Crystal & Case & Method & Remark & E$_{B}$(Se 3d5/2) (E$_{F}$ = 0, calibrated to one experimental line) [eV] \\
\hline
bare Ir(111) & Se atom (bonded to 2 H, and to Ir of the surface) of intact adsorbed H2Se, coverage 0.98 per nm² & PBEsol ΔSCF on r2SCAN+rVV10 geometries & its lab check passed, but had no case like this; its calibration, in a metal, may not carry over; at best metastable, as a reacted form is lower & 55.85 \\